DFT results

crystal & symmetry & system & functional & remark & result \\
\hline
As₁.₉₁₇Ni₀.₀₈₃Se₃ & P2₁/c, no. 14 & random alloy & r²SCAN+rVV10 & - & volume 26 Å³/atom \\
olivine-type Mg₂SiS₄ & - & - & r2SCAN meta-GGA & - & volume 20 Å³/atom \\
Ga4AlSb5 & R3m & Si on Ga's site, site 3a at 0 0 0.6, in the growth that favours it most & r²SCAN+rVV10 with HSE06 band edges & - & formation energy with Fermi level at valence band top (charge +1) 0.30 eV; formation energy with Fermi level at valence band top (charge 0) 1.26 eV; formation energy with Fermi level at valence band top (charge -1) 2.61 eV \\
ordered Hf₀.₅Ti₀.₅O₂ & P1̄, no. 2 & V_O center, 2i site at (0.29, 0.04, 0.38) & DD-RSH-CAM & further charges may be stable & emission width at 300 K (hole capture at charge +1) 0.77 eV \\